Calculated properties

| compound | case | functional | remark | solute segregation energy, referenced to a substitutional site in bulk Rh (negative values favour segregation) [eV] |
|---|---|---|---|---|
| Mn at the coincidence interface of Rh(111) with Ti(0001) | substituting on the most compressed Rh site, one solute atom per 1.00 nm², matched at 16:13 surface cells, rotated by 13.9°, Ti strained by 1.6% and 1.6% | DFT (r2SCAN) | not checked against measurements; an idealized interface, with no sites tried inside the Ti | 0.02 |